Simulation summary

Crystal & Symmetry & System & experimental value & Method & Remark & Result \\
\hline
TaNb$_{2}$AsO$_{10}$ & Amm2 & - & - & r2SCAN meta-GGA & doubtful & hole mass (harmonic mean over directions) 1.972 m_e \\
BeBrCl & Ima2 & -1% [001] uniaxial strain & - & r2SCAN+D3(BJ) & doubtful & hole mass (harmonic mean over directions) 3.357 m_e \\
Au$_{2}$ZnSiS$_{4}$ & I-42m & - & - & DFT (PBEsol) & doubtful: the gap is so narrow that the bands may be inverted & hole mass (harmonic mean over directions) 0.168 m_e \\
K₄PbCTe & R3m, No. 160 & - & - & PBE+D3 & doubtful & hole mass (harmonic mean over directions) 2.246 m_e \\
Hf$_{3}$Si$_{3}$N$_{8}$ & Pm & - & - & DFT (PBE) & doubtful & hole mass (harmonic mean over directions) 1.541 m_e \\
RbLiTa2O6 & Pmm2 & -1% uniaxial strain along [100] & - & DFT (PBE) & doubtful & hole mass (harmonic mean over directions) 1.728 m_e \\
MgCd$_{2}$Se$_{3}$ & P2$_{1}$ & -1% [010] uniaxial strain & - & r2SCAN meta-GGA & - & hole mass (harmonic mean over directions) 0.422 m_e; energy relative to the unstrained cell 0.379 meV/atom; uniaxial stress, positive in tension -0.430 GPa \\
Y2Sc3InN6 & C2/m & - & - & DFT-LDA & - & hole mass (harmonic mean over directions) 0.505 m_e \\
W$_{3}$MoO$_{12}$ & I4mm & +2% [110] uniaxial strain & - & DFT (PBE) & doubtful: the gap is so narrow that the bands may be inverted & hole mass (harmonic mean over directions) 1.637 m_e \\
cubic perovskite AlBiO3 & Pm-3m & at 10 GPa & - & DFT (PBE) & doubtful & hole mass (harmonic mean over directions) 1.218 m_e \\
LaYAl$_{2}$O$_{6}$ & R32 & +2.4% biaxial (0001) strain at constant perpendicular cell length & - & DFT (PBEsol) & - & hole mass (harmonic mean over directions) 0.956 m_e; energy relative to the unstrained cell 17.66 meV/atom; mean in-plane stress, positive in tension 11.13 GPa \\
Li2BrI & R3m & - & - & r2SCAN+rVV10 & doubtful & hole mass (harmonic mean over directions) 0.858 m_e \\
Cd$_{5}$S$_{4}$Se & R3m & - & - & vdW-DF-C09 & - & hole mass (harmonic mean over directions) 0.325 m_e \\
RbLiMgF$_{4}$ & P4/mmm & - & - & WC & doubtful & hole mass (harmonic mean over directions) 4.137 m_e \\
GeSiS$_{4}$ & I-4 & - & - & WC & - & hole mass (harmonic mean over directions) 1.168 m_e \\
Ta$_{3}$SbO$_{10}$ & P4mm & - & - & PBE+U & - & hole mass (harmonic mean over directions) 1.529 m_e \\
K$_{5}$AgSe$_{3}$ & P-62m & - & - & DFT (PBE) & doubtful & hole mass (harmonic mean over directions) 4.445 m_e \\
Cu$_{2}$InGaO$_{4}$ & C2/m & at p = 2.5 GPa & - & mBJ & doubtful & hole mass (harmonic mean over directions) 3.323 m_e \\
SnWO5 & Pmn21 & +2.4% uniaxial strain along [001] & - & DFT (PBE) & - & hole mass (harmonic mean over directions) 2.287 m_e; energy relative to the unstrained cell 3.111 meV/atom; uniaxial stress, positive in tension 2.944 GPa \\
B1 silver chloride & - & -1.5% [110] uniaxial strain & - & rSCAN & doubtful & hole mass (harmonic mean over directions) 0.682 m_e \\
Ba$_{2}$PbZr$_{3}$O$_{9}$ & P4/mmm & at p = 2.5 GPa & - & DFT (PBEsol) & doubtful & hole mass (harmonic mean over directions) 1.627 m_e \\
Mg$_{4}$SnSiO$_{8}$ & F-43m & - & - & DFT (PBEsol) & doubtful & hole mass (harmonic mean over directions) 3.746 m_e \\
Sb$_{2}$SSeI$_{2}$ & Pmn2$_{1}$ & (001) biaxial strain, ε = -1% & - & PBEsol+D3(BJ) & - & hole mass (harmonic mean over directions) 0.984 m_e \\
titanium orthosilicate & Cmmm & - & - & MS2 & - & hole mass (harmonic mean over directions) 1.752 m_e \\
bismuth sulfobromide & - & sheet & - & PW91 & - & hole mass (harmonic mean over directions) 0.864 m_e \\
HgZnSiSe$_{4}$ & I-4 & - & - & MS2 & - & hole mass (harmonic mean over directions) 0.810 m_e \\
InGa$_{7}$P$_{8}$ & P3m1 & (0001) biaxial strain, ε = +2% & - & DFT-LDA & - & hole mass (harmonic mean over directions) 0.310 m_e; energy relative to the unstrained cell 9.343 meV/atom; mean in-plane stress, positive in tension 3.689 GPa \\
15R-SiC & R3m & +1% biaxial strain in the (0001) plane, other dimensions held & unstrained SiC (α, P63mc): hole mass = 1 m_e (weighted average) & r2SCAN meta-GGA & - & hole mass (harmonic mean over directions) 0.586 m_e; energy relative to the unstrained cell 3.988 meV/atom; mean in-plane stress, positive in tension 6.054 GPa \\
SnGeSeTe & Pmn21 & -0.75% uniaxial strain along [100] & - & rev-vdW-DF2 & doubtful: the gap is so narrow that the bands may be inverted & hole mass (harmonic mean over directions) 0.190 m_e \\
aluminum tantalate & Pbcn & (001) biaxial strain, ε = -1% & - & DFT-LDA & doubtful & hole mass (harmonic mean over directions) 1.447 m_e \\
copper indium sulfide & P6$_{3}$/mmc & - & CuInS2 (roquesite, I-42d): hole mass = 1.3 m_e (Hall effect) & r2SCAN+D4 & doubtful & hole mass (harmonic mean over directions) 0.769 m_e \\
Sc$_{5}$B$_{2}$N$_{7}$ & C2/m & - & - & DFT (PBEsol) & - & hole mass (harmonic mean over directions) 0.580 m_e \\